Simulation summary

compound & space group & case & functional & average distance d$_{avg}$ from Zr to the 15 nearest atoms [angstrom] \\
\hline
Hf$_{2}$ZrTaW$_{4}$Si$_{4}$ & #38 & 1 + 1 superlattice & r²SCAN & 3.028 \\